| formula | symmetry | theory | result |
|---|---|---|---|
| MoIn5Se2 | P-3m1 | r2SCAN+rVV10 | density 7.18 g/cm³; energy above competing phases 79 meV/atom; cohesive energy 3.35 eV/atom; states at Fermi level 0.27 per eV per atom |
| LiBaCl3 | Ama2 | r²SCAN | density 3.25 g/cm³; cohesive energy 4.07 eV/atom |
| CaGeI4 | P21/m | r2SCAN+rVV10 | density 4.54 g/cm³; energy above competing phases 4 meV/atom; cohesive energy 3.09 eV/atom |
| YFe2SiC | Cmcm | PBEsol | density 6.29 g/cm³; states at Fermi level 0.78 per eV per atom |